Simulation summary

- Ge3Si11 (#160), +1.6% uniaxial strain along [1-100]: PET-OMat-S (machine-learned potential) energy relative to the unstrained cell 2.422 meV/atom, uniaxial stress, positive in tension 2.323 GPa
- TiPdAl (#194), +2% biaxial strain in the (0001) plane: EAM (force field) energy relative to the unstrained cell 8.065 meV/atom, mean in-plane stress, positive in tension 3.758 GPa
- HgGaAlS3Se (#1), -1% biaxial strain in the (010) plane: SevenNet-l3i5 (machine-learned potential) energy relative to the unstrained cell 0.999 meV/atom, mean in-plane stress, positive in tension -0.662 GPa
- ordered In0.5Ga0.5Se0.75Te0.25 (#8), -1% biaxial strain in the (100) plane: SevenNet-0+D3(BJ) (machine-learned potential) energy relative to the unstrained cell 1.470 meV/atom, mean in-plane stress, positive in tension -0.845 GPa
- Te2Se (#160), -2.4% biaxial strain in the (0001) plane: r2SCAN+rVV10 energy relative to the unstrained cell 9.520 meV/atom, mean in-plane stress, positive in tension -2.091 GPa
- MgCd4Te5 (R3m), +0.75% uniaxial strain along [1-100]: DFT-PBEsol energy relative to the unstrained cell 0.231 meV/atom, uniaxial stress, positive in tension 0.292 GPa
- BiSbO3 (#33), -3% uniaxial strain along [100]: DFT-PBEsol energy relative to the unstrained cell 2.745 meV/atom, uniaxial stress, positive in tension -1.678 GPa
- ScGaAlN3 (#156), +1.5% biaxial strain in the (0001) plane: vdW-DF-C09 energy relative to the unstrained cell 7.385 meV/atom, mean in-plane stress, positive in tension 7.904 GPa